With r²SCAN+rVV10 with HSE06 band edges, we obtain for RbN3(001) contacted by ThTe(100) (remark: this method failed a lab check: a barrier's change between two metals on one substrate) an Ec − EF at the interface of 1.75 eV and an EF − Ev at the interface of 3.81 eV.
Calculations on a LaPd5/4H-SiC(000-1) Schottky junction with r²SCAN with HSE06 band edges (remark: this method failed its lab check) yield an Ec − EF at the interface of 1.21 eV and an EF − Ev at the interface of 1.93 eV.
With r²SCAN with HSE06 band edges, we obtain for a Ni2Si/Si(111) Schottky junction, with interfacial Se (remark: this method failed its lab check) an Ec − EF at the interface of 0.39 eV and an EF − Ev at the interface of 0.73 eV.
Calculations on cubic C(111) contacted by LaGa2(0001) with r²SCAN+rVV10 with HSE06 band edges (remark: this method failed a lab check: a barrier's change between two metals on one substrate) yield an Ec − EF at the interface of 3.56 eV and an EF − Ev at the interface of 1.75 eV.